With one-shot HSE06 on r2SCAN+rVV10 orbitals and geometries, we obtain for an isolated slab of 6 cation layers cleaved from bulk rutile SnO2 (P42/mnm) along the (101) plane (top and bottom surfaces each with 1 × (3 O exchanged for 2 N) per 27 Å² cell) (remark: not checked against measurements; the k-mesh can miss a band edge) an ionisation energy (mean of both faces) of 7.41 eV.
With one-shot HSE06 on r2SCAN+rVV10 orbitals and geometries, we obtain for an isolated slab with 6 metal-atom layers built from bulk ferroelectric Pca21 HfO2 in the (100) orientation (polar along c, each face carrying 1 × 2 F in place of 1 O per 25 Å²) (remark: this method missed its lab check; the k-mesh can miss a band edge) an ionisation energy (from the bulk band edge, mean of both faces) of 9.05 eV.
Calculations on an isolated slab with 8 metal-atom layers built from bulk ferroelectric Pca21 Hf0.5Zr0.5O2 in the (011) orientation (polar axis along c, alternating Hf and Zr planes, 3 H2O adsorbed on each surface and 1 H⁺ transferred from the positive to the negative surface per 37 Å² cell) with r2SCAN+rVV10 (remark: not checked against measurements; sensitive to the arrangement of H; the k-mesh can miss a band edge) yield an ionisation energy (polarization's positive face) of 6.46 eV, an ionisation energy (polarization's negative face) of 5.62 eV, an electron affinity (polarization's positive face) of 1.92 eV, an electron affinity (polarization's negative face) of 1.09 eV and a calculated band gap (counting any surface states) of 4.53 eV.
With r2SCAN+rVV10, we obtain for an isolated slab of 6 cation layers cleaved from bulk rutile TiO2 (P42/mnm) along the (100) plane (2×2 surface unit cell, area 54 Å², H2O adsorbed on both sides, 8 on each) (remark: not checked against measurements; some molecules are loosely bound and turn easily; sensitive to the arrangement of H; the k-mesh can miss a band edge) an ionisation energy (mean of both faces) of 6.36 eV, an electron affinity (mean of both faces) of 3.98 eV and a calculated band gap (counting any surface states) of 2.38 eV.
Calculations on a substrate-free ZrO2 film 5 cation layers thick, cut parallel to the (111) plane of the monoclinic P21/c crystal (pristine surfaces, ε_biaxial = +1.5%) with one-shot HSE06 on r2SCAN+rVV10 orbitals and geometries (remark: this method missed its lab check; the k-mesh can miss a band edge) yield an ionisation energy (from the bulk band edge, mean of both faces) of 7.81 eV.
Calculations on a free-standing (11-20) film of 3 cation layers cut from hexagonal (P-3m1) La2O3 (indices defined for lattice constants 3.9, 3.9, 6.1 Å, nothing adsorbed) with r2SCAN+rVV10 (remark: the same calculation in HSE06 missed its lab check; the k-mesh can miss a band edge) yield an ionisation energy (from the bulk band edge, mean of both faces) of 4.46 eV.